According to a collision-limit estimate on ωB97M(2)//PBE0-D3(BJ) with Lindemann falloff, the gas-phase reaction CoCp(CO)2 → Co(CO)2 + Cp (remark: not checked against measurements; far from the other functionals) has a decadic logarithm of the maximum rate coefficient in s⁻¹ at 300 °C in 100 Pa of N2 of -23.6.
According to transition-state theory on r²SCAN-D4//PBE0-D3(BJ) with Lindemann falloff, the gas-phase reaction Al(iPr-amd)I2 → Al(CH3)I2 + CH3CH(CH3)NC(CH3)NCHCH3 (iPr-amd: N,N'-diisopropylacetamidinate) (remark: the same calculation in ωB97M-V missed its lab check on main-group rates; the saddle lies below the separated products; a bond opens before this saddle, over an unknown barrier) has a decadic logarithm of the maximum rate coefficient in s⁻¹ at 300 °C in 100 Pa of N2 of -10.3.
According to a collision-limit estimate on ωB97M(2)//PBE0-D3(BJ) with Lindemann falloff, the gas-phase reaction CuF → Cu + F (remark: not checked against measurements) has a decadic logarithm of the maximum rate coefficient in s⁻¹ at 300 °C in 100 Pa of N2 of -30.1.
At the a collision-limit estimate on ωB97M-V//PBE0-D3(BJ) with Lindemann falloff level, the gas-phase reaction Ti(N(CH3)2)3Cp → Ti(N(CH3)2)2Cp + N(CH3)2 (remark: not checked against measurements; unsure, as CCSD(T) disagrees) shows a decadic logarithm of the maximum rate coefficient in s⁻¹ at 300 °C in 100 Pa of N2 of -2.9.
According to a collision-limit estimate on ωB97M(2)//PBE0-D3(BJ) with Lindemann falloff, the gas-phase reaction CH3CHCH2 → CH2CHCH2 + H (remark: not checked against measurements) has a decadic logarithm of the maximum rate coefficient in s⁻¹ at 300 °C in 100 Pa of N2 of -17.2.
According to a collision-limit estimate on ωB97M-V//PBE0-D3(BJ) with Lindemann falloff, the gas-phase reaction CH2CHCHO → CH2CHCO + H (remark: not checked against measurements) has a decadic logarithm of the maximum rate coefficient in s⁻¹ at 300 °C in 100 Pa of N2 of -16.5.
According to a collision-limit estimate on r²SCAN-D4//PBE0-D3(BJ) with Lindemann falloff, the gas-phase reaction SiH2Br2 → SiH2Br + Br (remark: not checked against measurements) has a decadic logarithm of the maximum rate coefficient in s⁻¹ at 300 °C in 100 Pa of N2 of -19.3.
According to a collision-limit estimate on PBE0-D3(BJ) with Lindemann falloff, the gas-phase reaction RuOF2 → RuF2 + O (remark: not checked against measurements; a ground state's spin is unsure; spin-orbit coupling is treated only roughly; the products need a change of spin) has a decadic logarithm of the maximum rate coefficient in s⁻¹ at 300 °C in 100 Pa of N2 of -21.9.
At the a collision-limit estimate on ωB97M(2)//PBE0-D3(BJ) with Lindemann falloff level, the gas-phase reaction CH3C(CH2)NCCH2 → CH3CCH2 + CH2CN (remark: not checked against measurements) shows a decadic logarithm of the maximum rate coefficient in s⁻¹ at 300 °C in 100 Pa of N2 of -5.7.
According to transition-state theory on r²SCAN-D4//PBE0-D3(BJ) with Lindemann falloff, the gas-phase reaction Co(EtCp)2 → Co(EtCp)(CH3) + cyclo[C(CH2)CHCHCHCH] (remark: the same calculation in ωB97M-V missed its lab check on main-group rates; the saddle lies below the separated products; a ground state's spin is unsure; a bond opens before this saddle, over an unknown barrier; the products need a change of spin) has a decadic logarithm of the maximum rate coefficient in s⁻¹ at 300 °C in 100 Pa of N2 of -8.7.
According to a collision-limit estimate on PBE0-D3(BJ) with Lindemann falloff, the gas-phase reaction Ir(Me-amd)(CO)2 → Ir(Me-amd)(CO) + CO (Me-amd: N,N'-dimethylacetamidinate) (remark: not checked against measurements) has a decadic logarithm of the maximum rate coefficient in s⁻¹ at 300 °C in 100 Pa of N2 of -8.5.
According to a collision-limit estimate on CCSD(T)//PBE0-D3(BJ) with Lindemann falloff, the gas-phase reaction SiBr3I → SiBr2I + Br (remark: not checked against measurements) has a decadic logarithm of the maximum rate coefficient in s⁻¹ at 300 °C in 100 Pa of N2 of -16.3.